DFT results

We ran SCAN+rVV10 on a Zr-for-Ti substitution in Ag2 Cs2 S4 Ti1 (space group P4_2/mcm) (1-in-4 replacement) (remark: doubtful: it includes the strain energy of another functional's geometry) and found that its energy of substitution is -0.36 eV. When an I-for-Cl substitution in a sheet of Cl1 O1 Sc1 (1-in-8 replacement) is calculated with rSCAN (remark: doubtful: it includes the strain energy of another functional's geometry), the energy of substitution is 1.15 eV. When a Cu-for-Ni substitution in Al9 Ni2 Sr1 (space group P6/mmm) (1-in-12 replacement) is calculated with LDA (remark: doubtful: it includes the strain energy of another functional's geometry), the energy of substitution is 1.62 eV. When Pb substituting for Al (next to 6 Al, 2 Cu and 6 Ni) in CoNi3Cu2Al6 (space group Amm2) (1 in 12) is calculated with r2SCAN, the energy of substitution is 2.99 eV. When Zr substituting for Hf (site 1 of 2) in CaHf4S8 (space group R-3m) (1 in 8) is calculated with PBEsol, the energy of substitution is -0.14 eV. When a vanadium-for-Ti substitution (next to 3 C) in C1 Ga2 N1 Ti4 (space group P-3m1) (1-in-16 replacement) is calculated with HSE06 (remark: doubtful: it includes the strain energy of another functional's geometry), the energy of substitution is 0.48 eV. When a Si-for-Sn substitution (site 4 of 4) in Au5 Cu3 Sn8 (space group P-3m1) (1-in-24 replacement) is calculated with HSE06 (remark: doubtful: it includes the strain energy of another functional's geometry), the energy of substitution is 0.90 eV. We ran r2SCAN+rVV10 on an As-for-Te substitution in Cd2 Se3 Te1 Zn2 (space group C2) (1-in-4 replacement) and found that its energy of substitution is 1.62 eV.